Computed values

Calculations on an O atom (neighbours Ga at 1.92 Å (which has 3 O), In at 2.15 Å (5 O), In at 2.23 Å (6 O), In at 2.39 Å (6 O); 3.2 Å from the defect) at an O vacancy (charge 0; the missing O was bonded to 1 In, 1 Ga and 1 Zn; nearest metals Ga at 1.5 Å, In at 1.9 Å, Zn at 2.5 Å, Ga at 3.4 Å and Zn at 3.5 Å) in amorphous indium gallium zinc oxide with an atomic ratio of In:Ga:Zn = 2:1:1 with r2SCAN (remark: not checked against measurements; a learned potential made the glass; with the core hole its sign may differ) yield an O 1s binding energy shift without final-state effects, relative to the O average in the defect-free film of -0.28 eV and an initial-state O 1s core-level shift (CLS) from the same atom's binding energy in the pristine structure of -0.33 eV.

With scalar-relativistic r2SCAN, we obtain for a free pair of neutral iron and silver atoms (lowest state identified, spin-unrestricted SCF) (remark: spin-contaminated, so the true ground state's may differ) a number of unpaired electrons (n_α − n_β) at r = 0.3 Å of 1, a number of unpaired electrons (n_α − n_β) at r = 2 Å of 3 and a number of unpaired electrons (n_α − n_β) at r = 2.2 Å of 3.

Calculations on the reaction [C6H5S]* + Mo(CO)6 → [C6H5S]Mo(CO)5* + CO at a full inhibitor layer of benzenethiol (bound by PhSH + NH2* → C6H5S* + NH3; 3.4 per nm²), less one molecule per cell, on amorphous Si3N4 with surface densities of 4.3 NH2 and 4.3 NH per nm² (surface cell area 1.16 nm²) with HSE06-D3(BJ)//r2SCAN+rVV10 (remark: not checked against measurements; its edge-sharing tetrahedra may be unusually reactive; one patch of a glass that a learned potential made; the slab has a lower form) yield an adsorbed-product state energy with respect to the isolated reactants of 1.27 eV and a ΔE_r for non-interacting reactants going to non-interacting products of 1.28 eV.

Calculations on Ge (Fd-3m) with C on 1.56% of the Ge sites (6.8×10²⁰ cm⁻³) (periodic array of neutral dopants, at the undoped r2SCAN lattice, no spin-orbit coupling, conduction band edge taken at L) with LAK on r2SCAN geometries (remark: not checked against measurements; other states lie between the host-like edges) yield a theoretical eigenvalue gap between occupied and empty bands of the doped system on the k-mesh used of 0.205 eV.

With r2SCAN-D4//ωB97X-D3(BJ), we obtain for the gas-phase reaction Ru(EtCp)(dmpd) + SiH(NH2)3 → RuH(dmpd) + Si(NH2)3(cyclo[C(CH2CH3)CHCHCHCH]) (second reactant: a molecular model of a hydride on nitride; surface modeled: silicon nitride; dmpd: 2,4-dimethylpentadienyl) (remark: not checked against measurements) a molar reaction enthalpy Δ_rH at T = 298 K of 283.9 kJ/mol.

Calculations on an O atom (bonded to 1 In and 2 Ga; 3.06 Å from the defect) at an O vacancy holding one H (charge +1; as H on metal; the missing O was bonded to 1 In and 2 Ga; nearest metals Ga at 1.8 Å, Ga at 2.0 Å, In at 2.5 Å, In at 3.2 Å and Zn at 3.2 Å) in a-InGaZnO4 (cooling rate 270 K/ps) with HSE06 on r2SCAN geometries (remark: such values missed their lab check; a learned potential made the glass; includes a lasting rearrangement of the glass) yield a ¹⁷O NMR quadrupolar coupling parameter C_Q of 5.76 MHz.

With ωB97X-D3(BJ), we obtain for gaseous SiH(NMe2)2⁺ (singlet, cation of: bis(dimethylamido)hydridosilicon) a zero-point energy correction of 4.828 eV.

Calculations on dissociation of adsorbed cyclo[CCH2CH2CHCCH2CH2CH] into cyclo[CCH2CH2CHCCHCH2CH]* and H* on Ir(111) with r2SCAN+rVV10//rev-vdW-DF2 (remark: the same calculation in rev-vdW-DF2 missed its lab check) yield an activation barrier relative to the adsorbed reactant of 0.30 eV.